DFT results

alpha-gallium nitride, F_i-As_N pair, charge 0, spin 1/2, about Cs symmetry, nucleus: Ga with 4 N at 1.93 to 1.95 Å, 4.5 Å from the atom with the most spin, mean of 2 alike; HSE06 (remark: this charge is never the stable one; rough, as it's sensitive to the k-mesh; the isotropic part lacks core polarization); isotropic ⁶⁹Ga hyperfine coupling a -9.14 MHz; axial ⁶⁹Ga hyperfine coupling b (A∥ = a + 2b) 1.99 MHz
beta-gallium oxide, Ca_Ga-Al_Ga pair, charge 0, spin 1/2, on the Ga site with 6 O at a mean 2.00 Å and the Ga site with 6 O at a mean 2.00 Å, about C1 symmetry, nucleus: Ga with 4 O at 1.79 to 1.88 Å, 3.37 Å from the atom with the most spin; PBEsol on HSE06 geometries (remark: the isotropic part lacks core polarization); isotropic ⁶⁹Ga hyperfine coupling a -16.7 MHz; axial ⁶⁹Ga hyperfine coupling b (A∥ = a + 2b) 0.61 MHz